Compound & System & Functional & Remark & Gain of s electrons in the atom's sphere (relative to the same atom without the defect) \\
\hline
am-InGaZnO₄ & In atom (with a share of the trapped electrons; neighbours O at 2.10, 2.24 and 2.30 Å; nearest metal In at 2.99 Å; 3.11 Å from the defect) at interstitial H (charge -1; as a hydroxyl; nearest metals Zn at 2.4 Å, Ga at 2.4 Å, Zn at 2.7 Å, In at 3.1 Å and In at 3.3 Å) & r2SCAN & a learned potential made the glass; metals trap two of the electrons, and in HSE06 such forms are almost never as stable as charge +1; includes a lasting rearrangement of the glass & 0.21 \\